Calculated properties

PBEsol run on Cr3MnGaAl [P4mm], (110)-oriented surface, 6.1 Å film (remark: doubtful) finished: density of states within about 0.2 eV of the Fermi energy = 0.748 states/eV per atom